DFT results

## YRu4Sb12 (space group Im-3)
r2SCAN meta-GGA results
first-neighbor distance r(Ru–Sb): 2.62 Å
first-neighbor distance r(Y–Sb): 3.49 Å